DFT results

With PBEsol, we obtain for CuIr (space group P-6m2) an elastic Debye temperature of 344.3 K.